First-principles data

tetragonal AuRh₃Y₄ (space group P4/mmm) was studied in DFT (r2SCAN), where its real part of the dielectric constant at a wavelength of 633 nm equals -6.1 and its imaginary permittivity ε″ at 633 nm equals 8.2.

rhombohedral CuRu₄V₃ (space group R3̄m) was studied in DFT (r2SCAN), where its orbital-resolved DOS at EF for V 3d (eV⁻¹ per V atom) equals 0.43, its orbital-resolved DOS at EF for Ru 4d (eV⁻¹ per Ru atom) equals 0.16 and its orbital-resolved DOS at EF for Cu 3d (eV⁻¹ per Cu atom) equals 0.088.